First-principles data

Cd2TiSnO6 (space group R3); DFT-PBE (remark: doubtful: it includes the strain energy of another functional's geometry); excess enthalpy over a mechanical mixture of R-3 CdSnO3 and R-3 CdTiO3: 24.95 meV atom⁻¹